Computed values

Q: What does LAK on r2SCAN geometries give for an O atom (bonded to 1 In, 1 Ga and 2 Zn at 1.85 to 2.35 Å) in amorphous InGaZnO4 (cooled at 3 K/ps) (defect-free, quenched sample 7) (remark: such values missed their lab check; a learned potential made the glass)?
A: The quadrupole coupling C_Q of ¹⁷O is -2.68 MHz.